| crystal | space group | system | method | E_surf [J/m²] |
|---|---|---|---|---|
| GeSi2O6(001) | C2/c, #15 | film 9.0 angstroms in thickness | GGA-PBEsol | 1.82 |